The (100) surface of ScSeS in P21 (14.7 Å film) was studied in HSE (remark: doubtful: the cells may differ in a second way, such as a distortion that only some of them made, so their differences needn't come from the stated change), where its computed E_g (direct) equals 1.391 eV.